Simulation summary

Formula  Symmetry  Case  Functional  Remark  Vacuum work function [eV]
Zr₂C (dizirconium carbide)  No. 166  (101̄1) face, slab thickness = 11.3 Å  r2SCAN  -  3.09
Al₅CuRu₄  -  (110)-cut slab, slab thickness ca. 9 Å, Miller indices {310} in the underlying cubic lattice, Ni substitution at the outermost Ru positions  LDA  -  4.54
(101̄0)-oriented In₃NiRh₂ surface  No. 164  slab thickness = 11.6 Å  r2SCAN  -  4.32
(110)-oriented HfScN₂ surface  No. 123  slab thickness = 11.2 Å  HSE06  doubtful  1.71
Y3ZnAl2  P-3m1  (10-10) surface, 4.4 Å film  HSE06  -  3.26
Pd6Cu2Ge  P-62m  (10-10) surface, 6.3 Å film  WC  -  4.88
(010)-oriented CrCoAs₂ surface  No. 31  slab thickness = 10.7 Å  PBEsol  -  4.69
(112̄0)-oriented WHfN surface  No. 156  slab thickness = 6.2 Å  r2SCAN  -  3.29
(101̄0)-oriented GaMg₂ surface  No. 155  slab thickness = 9.2 Å  HSE12  -  3.45
La3In2Ga  P-3m1  (10-10) surface, 14.1 Å film  PBEsol  -  3.10
(101̄0)-oriented Sn₂Al₃PtCa₃ surface  No. 189  slab thickness = 6.3 Å  HSE06  -  3.61
YTe2  P4/nmm  (100) surface, 15.3 Å film  r2SCAN  -  5.01